amorphous In-Ga-Zn oxide (In:Ga:Zn = 5:1:6), O atom (neighbours Zn at 1.93 Å (which has 4 O), Zn at 1.95 Å (3 O), In at 2.06 Å (4 O); 3.0 Å from the defect) at an O vacancy holding one H (charge -1; as H on metal; the missing O was bonded to 1 In, 1 Ga and 1 Zn; nearest metals Ga at 1.8 Å, Zn at 2.1 Å, In at 2.7 Å, In at 3.0 Å and Zn at 3.0 Å) | HSE06 ΔSCF on r2SCAN geometries (remark: not checked against measurements; a learned potential made the glass; it may ionize in a larger cell; metals trap two of the electrons, and in HSE06 such forms are almost never as stable as charge +1; includes a lasting rearrangement of the glass; without the cell's charged background, about 0.2 eV higher per unit of positive charge) | O 1s core-level binding energy shift relative to the O average in the defect-free film 0.15 eV